[DFT-LDA] GeSn2S3Se3 (space group R3): electron effective mass = 0.35 m_e
[r²SCAN] VMo2 (space group I4/mmm): ρ0λ within the basal plane = 8.066 10⁻¹⁶ Ω m², ρ0 × λ (∥ c) = 8.128 10⁻¹⁶ Ω m²
[LDA (VWN)] Al4CuIr3 (space group P4/mmm, no. 123): calculated VBM–CBM gap = 0.00 eV
[GGA-PBEsol] CuGaHg2Te4 (space group Cm, no. 8): min. optical phonon freq. at Γ (imag. as negative) = 18.93 cm^-1
[DFT-LDA] Pb3S4Sn (space group R-3m, no. 166), at 2 GPa: cell volume per atom = 23.4 A^3/atom
[PET-OMAD-S (machine-learned potential)] MgZnO2 (space group R3m), -1.5% biaxial strain in the (0001) plane: cell volume per atom = 11.7 A^3/atom
[GGA-PBEsol] BaKO6Ru2 (space group Pmmm, no. 47): electronic DOS in a window of about ±0.2 eV centered on the Fermi energy = 0.728 states/eV per atom, spin polarization P close to the Fermi level = 25.38 %, isotropic shear modulus μ (Hill approximation) = 81.38 GPa, isotropic Young's modulus in the Voigt–Reuss–Hill (VRH) scheme = 212.1 GPa, largest local spin magnetic moment μ_spin = 0.613 Bohr magnetons, Poisson's ratio (Voigt–Reuss–Hill average) = 0.303
[GGA-PBEsol] NbPt2Ru (space group P4/mmm, no. 123): min. optical phonon freq. at Γ (imag. as negative) = 112.0 cm^-1, ρph(300 K) in the ab plane = 20.36 μΩ·cm, c-axis resistivity due to electron-phonon scattering at 300 K = 11.71 μΩ·cm, electron-phonon coupling strength λ = 0.321, electronic mean free path at T = 300 K = 8.016 nm
[CAM-B3LYP+SOC] Ga2NP (space group P-4m2, no. 115): calculated minimum direct band gap = 4.090 eV
[optB88-vdW] CdAlSbSe (space group R3m), -1% biaxial strain in the (0001) plane: cell volume per atom = 29.6 A^3/atom
[r²SCAN] MoPtRhRu (space group Pmmm, no. 47): electron-phonon resistivity at 300 K = 20.9 μΩ·cm
[HSE] MgPd2Pt (space group P4/mmm, no. 123), (001) in-plane biaxial strain of +1%: cell volume per atom = 15.3 A^3/atom
[HSE] TaZnGaAl (space group I-4m2): single-crystal elastic constant C13 = 64.66 GPa, single-crystal elastic constant C33 = 240.6 GPa, single-crystal elastic constant C44 = 95.76 GPa, Poisson's ratio (Voigt–Reuss–Hill average) = 0.223, longitudinal sound speed in the polycrystalline material = 5.284 km s⁻¹, transverse sound velocity vt of the polycrystalline aggregate = 3.155 km s⁻¹
[HISS] Ga3Ru2 (space group I4/mmm, no. 139), uniaxial strain ∥ [100]: +1.5%, transverse dimensions constant: electronic DOS in a window of about ±0.2 eV centered on the Fermi energy = 0.235 states/eV per atom, elastic strain energy = 3.217 meV/atom, uniaxial stress (+ tensile, − compressive) = 5.027 GPa
[GGA-PBEsol] D022 NbNi3, under uniaxial strain of +2% in the [001] direction (remark: without LO-TO splitting): highest Γ-point phonon frequency = 248 cm^-1
[HSE] Sc2CH2 (space group P-3m1, no. 164), (0001) in-plane biaxial strain of -0.5%: electronic DOS in a window of about ±0.2 eV centered on the Fermi energy = 0.078 states/eV per atom, elastic strain energy = 0.506 meV/atom, average in-plane stress (tensile positive) = -1.529 GPa
[DFT-LDA] rhombohedral BaBiO3 (space group R-3), +1.5% biaxial strain in the (11-20) plane (remark: doubtful: the cells may differ in a second way, such as a distortion that only some of them made, so their differences needn't come from the stated change): elastic strain energy = -2.389 meV/atom
[DFT-LDA] ZrPdSn (space group F-43m): formation energy per atom = -0.88 eV per atom
[GGA-PBEsol] K3P (space group P63/mmc) (remark: without LO-TO splitting): highest Γ-point phonon frequency = 171 cm^-1
[PBEsol+DMFT] HRhS2 (space group Pmn2_1, no. 31): largest long-lived d-shell local moment in the paramagnetic state = 0.000 Bohr magnetons, largest instantaneous d-electron local moment = 1.172 Bohr magnetons
[r²SCAN+rVV10] Cu2FeNi (space group P4mm, no. 99): formation energy per atom = 0.03 eV per atom
[optB86b-vdW] LaInSb2Te6 (space group Imm2): calculated VBM–CBM gap = 0.00 eV
[r²SCAN] AlHf2Si2 (space group Immm, no. 71), (010) in-plane biaxial strain of -0.8%: electronic DOS in a window of about ±0.2 eV centered on the Fermi energy = 0.380 states/eV per atom, elastic strain energy = 1.851 meV/atom, average in-plane stress (tensile positive) = -2.225 GPa
[HSE] CaIrRh3Y (space group R3m, no. 160) (remark: without LO-TO splitting): highest Γ-point phonon frequency = 253 cm^-1